Computed values

Formula, Space group, Theory, Remark, "Energy of mixing ΔE_mix (reference states: HfSiO₄ and HfSnO₄, both in space group I41/amd) [meV per atom]"
SnHf₂SiO₈, No. 119, AM05, doubtful: it includes the strain energy of another functional's geometry, 33.19